First-principles data

Formula	Symmetry	System	Method	Remark	Result
N₂H₄(ads) → NH₂NH(ads) + H(ads) on Me-amd-precovered (3.1 nm⁻²) Ru(0001)	-	1.59 nm² cell, Me-amd: N,N'-dimethylacetamidinate	rev-vdW-DF2	-	N-H distance in the transition state (breaking bond) 1.42 Å; magnitude of the transition state's imaginary frequency (rigid slab) 1223 cm-1; net Bader charge on the adsorbate in the transition state -0.20 e; zero-point correction to the forward barrier -0.26 eV
rhombohedral perovskite lanthanum aluminum oxide	-	(N_O + V_La) complex, charge +1, C1 symmetry, local vibrational mode: the highest of 2 found about its light atoms	RPBE at r2SCAN's lattice	its lab check passed, but had no case like this	harmonic wavenumber 1012 cm-1
4H-silicon carbide	-	Pd_Si center, 4H polytype, charge +1, spin 1/2, on the hexagonal site of Si, about C3v symmetry, nucleus: Si with 4 C at 1.86 to 1.88 Å, 1.86 Å from the atom with the most spin, mean of 3 alike	r2SCAN on HSE06 geometries	-	net spin on the atom (in its Voronoi cell) 0.007 electrons
As diffusion along the Σ5 (310)[001] symmetric tilt grain boundary in fcc Rh	-	-	DFT-PBEsol	the same calculation in r2SCAN missed its lab check	segregation energy from its most stable site in bulk Rh (negative if bound) -1.06 eV
amorphous In-Ga-Zn-O (In:Ga:Zn = 2:1:3)	-	Zn atom (bonded to 4 O; 2.78 Å from the defect) at an O vacancy holding two H (charge +2; as one H on metal and a hydroxyl; the missing O was bonded to 3 In and 1 Zn; nearest metals In at 2.1 Å, In at 2.1 Å, Zn at 2.5 Å, In at 2.6 Å and Zn at 3.2 Å)	HSE06 on r2SCAN geometries	such values missed their lab check; a learned potential made the glass	quadrupole coupling C_Q of ⁶⁷Zn -21.6 MHz
interstitial oxygen close to the interface of a-HfO₂ on 1L MoS₂	-	0.1 Å into the monolayer MoS2 from interface 2, bonded to 3 Hf at charge +2, bonded to 3 Hf at charge -2	HISS	one site in one model; one charge is only metastable; includes a wider rearrangement of the stack; the defect moves or rebonds away from this site; its depth differs with its charge; the same calculation in HSE06 missed its lab check	transition level above valence band of monolayer MoS2 (0/-1) 2.92 eV
Si(OH)₃-NHSiH₃ + HF reaction in water (Si–N bond breaking, silicon nitride cluster model)	-	1 M etchant, 4 more waters treated explicitly, associative channel	LC-ωPBE-D3(BJ)/SMD//B3LYP-D4	this method missed its lab check; the change with temperature is unreliable; ωB97M-V's Si-N barriers are far below those from measured etch rates	log10 of the Eyring rate per bond in s⁻¹ (80 °C, 1 mol/L of etchant) 2.9
hydroxylated α-cristobalite SiO₂(101) (single silanols, 4.9 OH/nm²)	-	Br atom (bonded to In; accepting an H bond from O; one of 3 alike) of intact adsorbed InBr3, surface coverage 0.61 nm⁻²	PBEsol ΔSCF on r2SCAN+rVV10 geometries	its lab check passed, but had no case like this	core-level Br 3d5/2 binding energy (from the vacuum level of the adsorbate-free surface, calibrated to one measured line) 75.14 eV
reaction cyclo[C(CH3)(NCH3)N(CH3)Si]* → SiC(CH3)(NCH3)2* on Ni/Si-terminated NiSi(010) (axes b < a < c)	-	-	harmonic transition-state theory on r2SCAN+rVV10//rev-vdW-DF2	the same calculation in rev-vdW-DF2 missed its lab check on barriers; a bond is so stretched that an adsorbate may be little more than its pieces; the barrier may be far too high, as the path may not begin at the reactant's lowest pose	log10 of the forward rate constant in s⁻¹ (200 °C) 6.2; log10 of the forward rate constant in s⁻¹ (300 °C) 7.4; log10 of the forward rate constant in s⁻¹ (400 °C) 8.2
molybdenum disilicide	I4/mmm	cleavage along a (001) plane doped with Fe at Mo sites, C11b structure, 2.44 Fe per nm² or 1 per 4 primitive cells of the plane, neutral cell, cut between atomic planes 1.33 Å apart, with Si outermost on both sides, with Fe in the crystal before cleaving	DFT-r2SCAN	-	Bader charge of Fe 0.03 e; shortest Fe-Si distance 2.566 Å; magnetic moment of Fe 1.80 μB; expansion normal to the sheet -0.06 Å
polar o-phase (Pca21) ZrO₂ (011) film with 8 layers of metal ions and vacuum on both sides	-	P ∥ c, 1 HF(ads) per face, 38 Å² cell	r2SCAN on r2SCAN+rVV10 geometries	not checked against measurements; includes the effect of the field from its faces' net charge; the bare film is only metastable; it may have no barrier to the lower form; only metastable	energy change from the bare film (per HF taken up, negative if favorable) -2.468 eV
interstitial O near the interface of Al2O3 on GaN(0001)	-	2.2 Å into the GaN from interface 1, the Ga face, (0001), of GaN against Al2O3, bonded to 4 Ga at charge +2, bonded to 3 Ga at charge -2, Fermi level at the VBM of GaN, against O2 molecules	DFT-r2SCAN	one site in one model; includes a wider rearrangement of the stack; the defect moves or rebonds away from this site; not checked against measurements	formation energy (charge +2) -0.63 eV
interstitial H in amorphous In-Sn-Zn oxide (In:Sn:Zn = 4:1:1)	-	150-atom sample no. 2	DD-PBE0 + transition-state theory with r2SCAN prefactors	a learned potential made the glass; the activation energy is too high, to judge by measurements on In-Ga-Zn oxides	log10 of the defect's diffusivity in cm²/s (charge +1, at 100 °C) -16.6; log10 of the defect's diffusivity in cm²/s (charge +1, at 200 °C) -13.4; log10 of the defect's diffusivity in cm²/s (charge +1, at 300 °C) -11.3; log10 of the defect's diffusivity in cm²/s (charge +1, at 400 °C) -9.9
amorphous In-Ga-Zn oxide (In:Ga:Zn = 4:2:3)	-	O atom (neighbours Ga at 2.04 Å (which has 5 O), Zn at 2.06 Å (4 O), In at 2.11 Å (4 O), In at 2.26 Å (6 O); 2.77 Å from the defect) at an O vacancy (charge +2; the missing O was bonded to 1 In, 1 Ga and 1 Zn; nearest metals In at 2.3 Å, Zn at 2.7 Å, Zn at 2.7 Å, Ga at 3.2 Å and Ga at 3.4 Å)	DFT-r2SCAN	not checked against measurements; a learned potential made the glass; includes a lasting rearrangement of the glass; without the cell's charged background, about 0.2 eV higher per unit of positive charge; with the core hole its sign may differ	initial-state O 1s binding-energy shift (relative to its element's mean in the defect-free film) 0.42 eV; initial-state O 1s binding-energy shift (relative to the same atom without the defect) 0.50 eV
bilayer of GaSe-type GaInSe2 (Se-In-Ga-Se from the bottom) on ZrSe2 in AbC BaaB stacking	-	anion positions in capital letters, lowest plane first, strained to remove the lattice mismatch	HSE06-D3(BJ) on r2SCAN+rVV10 geometries	not checked against measurements; sensitive to the layer spacing, which this method didn't relax	energy relative to AbC AccA stacking 20.40 meV per unit cell
2H-MoSe₂ (P63/mmc) with a substitutional Zr_Mo density of 6.7×10²⁰ cm⁻³ (4.17% of the Mo sublattice)	-	layered crystal in bulk form, neutral dopant superlattice, r2SCAN+rVV10 cell parameters of the undoped host, SOC excluded	LAK on r2SCAN+rVV10 geometries	the same calculation in HSE06 missed its lab check	calculated change in the band gap on doping (between the host-like band edges) -0.078 eV
gaseous GaMeF	-	name: fluoro(methyl)gallium	binary-encounter-Bethe (BEB) theory on G0W0 levels//ωB97X-D3(BJ)	this method missed its lab check	peak total electron-impact ionization cross section 7.51 Å²
amorphous Ga2O3	-	O atom (of a hydroxyl; neighbours Ga at 1.89 Å (which has 4 O), Ga at 2.00 Å (4 O); H at 1.035 Å; 1.03 Å from the defect) at an O vacancy holding two H (charge +2; as one H on metal and a hydroxyl; the missing O was bonded to 3 Ga; nearest metals Ga at 1.8 Å, Ga at 1.8 Å, Ga at 2.3 Å, Ga at 2.9 Å and Ga at 3.3 Å)	DFT-r2SCAN	not checked against measurements; a learned potential made the glass; without the cell's charged background, about 0.2 eV higher per unit of positive charge; with the core hole its sign may differ	initial-state O 1s binding-energy shift (relative to its element's mean in the defect-free film) 0.53 eV; initial-state O 1s binding-energy shift (relative to the same atom without the defect) 1.20 eV
CH₃CH₂OH(ads) → CH₂CH₂OH(ads) + H(ads) on Ir(111) at a Cl precoverage of 7.8 nm⁻²	-	slab area 1.03 × 10⁻¹⁴ cm² per cell	optB88-vdW//rev-vdW-DF2	not checked against measurements; the layer rearranges into a higher form than its reference, and a lower one may exist; the search may have missed a lower arrangement of the layer	reaction energy (each species adsorbed separately) 0.96 eV
product complex for the gas-phase ligand-exchange reaction MoBr₄ + SiH₂I₂ → MoBr₃I + SiH₂BrI	-	triplet multiplicity	ωB97X-D3(BJ)	-	Mo-Br distance (bond that the reaction breaks) 2.79 Å; Mo-Br Mayer bond order (bond that the reaction breaks) 0.38; Si-I distance (bond that the reaction breaks) 3.84 Å; Si-I Mayer bond order (bond that the reaction breaks) 0.00; Mo-I distance (bond that the reaction forms) 2.56 Å; Mo-I Mayer bond order (bond that the reaction forms) 1.22
amorphous In-Ga-Zn-O (In:Ga:Zn = 5:1:6)	-	O atom (bonded to 2 In and 2 Zn at 1.96 to 2.30 Å), no defects, quench #6	DFT-r2SCAN	such values missed their lab check; a learned potential made the glass	quadrupole coupling C_Q of ¹⁷O -3.39 MHz; field-gradient asymmetry η 0.64
aminated monoclinic HfO2(001), with 3.8 bridging NH2 and 3.8 bridging OH per nm²	-	band of the antisymmetric N-H stretch of weakly hydrogen-bonded NH2 bonded to two Hf (one mode per cell) at the reacting site after the step N-H* + MoO2Cl2 → N-MoO2Cl* + HCl, 1.1 nm² cell	rev-vdW-DF2	such values missed their lab check in r2SCAN+rVV10; the product may have lower forms	harmonic wavenumber 3416 cm-1
homogeneous gas-phase silylation step Rh(CH₂CHCH₂)₃ + Si₂Cl₆ → Rh(CH₂CHCH₂)₂(SiCl₃) + SiCl₃CH₂CHCH₂	-	-	ωB97X-D3(BJ)	-	Rh-C distance (reacting bond in the first reactant) 2.13 Å; Rh-C Mayer bond order (reacting bond in the first reactant) 1.77; Hirshfeld charge on the Rh in the first reactant 0.39 e; Si-Si distance (reacting bond in the second reactant) 2.31 Å; Si-Si Mayer bond order (reacting bond in the second reactant) 0.90; Hirshfeld charge on the Si at the reaction site in the second reactant 0.24 e
Zr₂Al₂O₇ glass	-	reaction Zr-O + NH3 → Zr-NH2 + H-O of one molecule with one Zr-O bond, one scissile bond of 2.17 Å picked for a low-energy TS, attacked Zr centre bearing 7 O, departing O bearing 1 Al and 2 Zr at 99° and 138° to the scissile bond	r2SCAN on r2SCAN+rVV10 geometries	the same calculation in r2SCAN+rVV10 missed its lab check on reaction energies; a learned potential made the glass; other bonds change too; the search is unsure in glasses with a metal; the attacked bond doesn't fully break	reaction energy (from the free gas and the empty glass, negative if favourable) 0.99 eV
Hf₀.₇₅Zr₀.₂₅O₂ + 3.12 at.% Ca (cation basis), orthorhombic Pbca, antipolar, with 1.56% of O sites empty to balance the dopant charge	-	zero stress, one Hf₂₃Zr₈CaO₆₃ special quasirandom structure (SQS)	r2SCAN+rVV10	-	volume per cation site 33.28 Å³
amorphous ternary oxide containing indium and gallium in a mole ratio of 1 to 1	-	O atom (of a hydroxyl; neighbours Ga at 2.03 Å (which has 5 O), Ga at 2.10 Å (5 O), In at 2.31 Å (6 O); H at 0.971 Å; 0.97 Å from the defect) at interstitial H (charge +1; as a hydroxyl; nearest metals Ga at 2.5 Å, In at 2.6 Å, Ga at 2.6 Å, Ga at 2.7 Å and In at 2.8 Å)	r2SCAN with half a core hole	such values missed their lab check; a learned potential made the glass; includes a lasting rearrangement of the glass	shift of the onset of the O K-edge absorption (relative to the same atom without the defect) 1.20 eV; shift of the centroid of the O K-edge absorption (relative to the same atom without the defect) 1.15 eV
BP (space group F-43m) doped with O to 1.3×10²¹ cm⁻³ (3.12% substitution of P)	-	ordered doping, neutral 3m-symmetry centers, lattice parameters constrained to undoped r2SCAN values, excluding spin-orbit coupling	HSE06 on r2SCAN geometries	not checked against measurements	shift on doping of the lowest level into which the conduction band edge splits (minority spin) -0.118 eV; spectral weight of the lowest level into which the conduction band edge splits (minority spin) 51 %; shift on doping of the second-lowest level into which the conduction band edge splits (minority spin) 0.193 eV; spectral weight of the second-lowest level into which the conduction band edge splits (minority spin) 33 %; shift on doping of the third-lowest level into which the conduction band edge splits (minority spin) 0.549 eV; spectral weight of the third-lowest level into which the conduction band edge splits (minority spin) 13 %
amorphous ternary oxide containing indium and zinc in a mole ratio of 1 to 5	-	Zn atom (bonded to 5 O; to 4 O without the defect; 2.58 Å from the defect) at interstitial H (charge +1; as a hydroxyl; nearest metals Zn at 2.4 Å, Zn at 2.5 Å, Zn at 2.5 Å, Zn at 2.6 Å and Zn at 2.6 Å)	DFT-r2SCAN	not checked against measurements; a learned potential made the glass; includes a lasting rearrangement of the glass; without the cell's charged background, about 0.2 eV higher per unit of positive charge; with the core hole its sign may differ	initial-state Zn 1s binding-energy shift (relative to its element's mean in the defect-free film) -0.15 eV; initial-state Zn 1s binding-energy shift (relative to the same atom without the defect) 0.09 eV
copper dialuminide	I4/mcm	randomly distributed substitutional P on Al sites, defect-to-lattice-site ratio 11.9:100, corresponding to 18% of the aluminum positions	r2SCAN on PBEsol geometries	many defects may have changed form on relaxing; not fully relaxed	rough share of the projected density of states at the Fermi level (on Cu) 52 %; rough share of the projected density of states at the Fermi level (on Al) 34 %; rough share of the projected density of states at the Fermi level (on P) 14 %
Si diffusion along the coincidence interface of Rh(111) with O-terminated α-quartz SiO2(0001)	-	matched at 13:4 surface cells, rotated by 13.9°, SiO2 strained by -1.5% and -1.5%	DFT-PBEsol	the same calculation in r2SCAN missed its lab check; an idealized interface	energy of the substitutional Si above the most stable state of Si there 0.00 eV; energy of the pair of substitutional Si and a vacancy on Rh sites above the most stable state of Si there 2.29 eV
the gas-phase ligand exchange SiH2I2 + Al(CH3)2Cl → SiHClI2 + AlH(CH3)2	-	-	CCSD(T)//ωB97X-D3(BJ)	not checked against measurements; the saddle lies below the separated products; its basis overbinds saddles with such heavy atoms, so the barrier is probably too low	activation enthalpy at 298 K (from separated reactants, singlet path) 78.0 kJ/mol
LaCu₂Si₂	I4/mmm	-	r2SCAN + Boltzmann transport	this method missed its lab check	phonon-limited resistivity at 295 K (along a) 13.1 μΩ cm; phonon-limited resistivity at 295 K (along c) 12.3 μΩ cm; phonon-limited resistivity at 295 K (averaged over directions) 12.8 μΩ cm